Task: estimate the optB88-vdW result for NiCuAl (Cmcm).
Answer: ΔEf -0.41 eV atom⁻¹

Q: What does DFT (LDA) give for Nb3Al5 (Cmmm, No. 65) (remark: doubtful: it includes the strain energy of another functional's geometry)?
A: The ΔEf is -0.31 eV atom⁻¹.